Simulation summary

InAlP2 (P-4m2) with Cd on 12.5% of the In sites (1.4×10²¹ cm⁻³), ordered alloy, periodic array of neutral dopants, at the undoped r2SCAN lattice, no spin-orbit coupling; DFT (r2SCAN) (remark: not checked against measurements); valence band edge shift due to doping (lowest split component): -0.476 eV; SW of the lowest VBM sublevel: 7 %; change in energy with doping of the next-to-lowest level arising from valence band edge splitting: 0.152 eV; spectral weight carried by the second-lowest component of the split valence band maximum: 92 %
InAl3As4 in P-43m, interstitial Cl, an ordered alloy; r2SCAN with HSE06 band edges (remark: a lower state may be missing); maximum stable charge state: 1 e; lowest stable net charge: -1 e
a-InGaZnO (In:Ga:Zn = 5:1:3), In atom (bonded to 4 O; to 5 O without the defect; 2.58 Å from the defect) at an O vacancy (charge +2; the missing O was bonded to 2 In and 2 Zn; nearest metals Zn at 2.4 Å, In at 2.6 Å, Zn at 2.6 Å, In at 2.7 Å and In at 3.3 Å); DFT (r2SCAN) (remark: such values missed their lab check, which had only other elements; a learned potential made the glass; includes a lasting rearrangement of the glass); C_Q(¹¹⁵In): 212 MHz; asymmetry parameter η of the electric field gradient tensor: 0.41
amorphous Ga2O3, O atom (bonded to 3 Ga; 3.36 Å from the defect) at interstitial H (charge -1; as a hydroxyl; nearest metals Ga at 2.4 Å, Ga at 2.5 Å, Ga at 2.6 Å, Ga at 2.6 Å and Ga at 2.9 Å); HSE06 on r2SCAN geometries (remark: such values missed their lab check; a learned potential made the glass; metals trap two of the electrons; includes a lasting rearrangement of the glass); ¹⁷O quadrupole coupling constant (C_Q): 4.85 MHz
H2 on MnP-type RhSi(011) (axes b < a < c), Si termination, precovered with 18.9 F per nm², supercell area of 1.58 nm²; rev-vdW-DF2 (remark: this method missed its lab check on clean surfaces; the surface itself rearranges; the layer rearranges into a lower form than its reference; an adsorbed state may be short-lived; the layer has a lower arrangement that the search missed; may include a further rebuilding of the surface); ΔE_ads (negative for stable adsorption): -0.07 eV; adsorption energy difference from the bare surface (positive if weaker): -0.01 eV
hydroxylated (0001) slab of hexagonal La2O3 (OH coverage: 10.0 nm⁻²), O atom (in C4H13N2OTi; bonded to H and Ti; accepting an H bond from O) of the adsorbed product of the step O-Ti(NMe2)3* + H2O → O-Ti(NMe2)2(OH)* + HNMe2 (earlier: Ti(NMe2)4 binds at O-H and loses NMe2 as HNMe2), at a coverage of 0.83/nm²; HSE06 ΔSCF on r2SCAN+rVV10 geometries (remark: its lab check passed, but had no case like this; one of several forms of this termination; the surface is metastable, as it has a lower form; the product may have lower forms; a little less sure, as it converged slowly); O 1s binding energy (referenced to the vacuum level of the adsorbate-free surface, calibrated to one measured line): 534.89 eV
polar orthorhombic (Pca21) Hf0.25Zr0.75O2 with Mg on 3.12% of the cation sites and compensating vacancies on 1.56% of the O sites, stress-free, one quasi-random Zr24Hf7MgO63 cell, uniform polarization reversal with the polar and spacer layers swapping roles; DFT (PBEsol) (remark: not checked against measurements); ferroelectric switching barrier: 46.1 meV per formula unit; E_reversed − E_initial (dopants fixed in place): 18.7 meV per formula unit; c-axis spontaneous polarization, half the polarization change on switching: 50.5 μC cm⁻²
wurtzite AlN, N monovacancy complexed with Zr at the Al position, charge +1, spin 1/2, about Cs symmetry, nucleus: Zr with 4 N at 2.04 to 2.79 Å, part of the defect and with the most spin; DD-PBE0 on HSE06 geometries (remark: not checked against measurements); quadrupolar coupling constant of ⁹¹Zr: -28.4 MHz